DFT results

Within r²SCAN+rVV10, Ca/Hf co-substituted AlN in the layered hexagonal phase, kept flat, with cation-site fractions of 12.5% and 12.5%, respectively (stress-free, one quasi-random Al36Ca6Hf6N48 cell) (remark: not checked against measurements) is found to have a relative energy with respect to the wurtzite phase of 164.3 meV per formula unit.
B3-type GaN:Si with cation-site occupancies of 6.25% Si and 2.08% compensating vacancies (stress-free, one quasi-random Ga44Si3N48 cell) was studied in HSE06 on r²SCAN+rVV10 geometries (remark: not checked against measurements), where its relative energy with respect to the wurtzite phase equals 25.3 meV per formula unit.